formula, symmetry, case, theory, formation energy E_f [eV]
L10 AuCu, "P4/mmm, No. 123", "neutral Au vacancy, 32-atom cell, Au-rich", PET-OMat-S (machine-learned potential), 1.12